| compound | system | functional | remark | calculated mean energy of the majority-spin In p level in the gap (above the valence band edge) [eV] | calculated bottom of the majority-spin In p level in the gap (above the valence band edge) [eV] | calculated top of the majority-spin In p level in the gap (above the valence band edge) [eV] | filling of the majority-spin In p level in the gap [%] | share on In of the majority-spin In p level in the gap [%] |
|---|---|---|---|---|---|---|---|---|
| 4H-SiC (P63mc) with In on 0.781% of the C sites (3.8×10²⁰ cm⁻³) | periodic array of neutral dopants, site beside 4 Si (hexagonal), at the undoped r2SCAN lattice, site symmetry 3m, no spin-orbit coupling | TASK on r2SCAN geometries | not checked against measurements; another form is close in energy, and other methods may prefer it | 1.29 | 1.10 | 1.60 | 100 | 32 |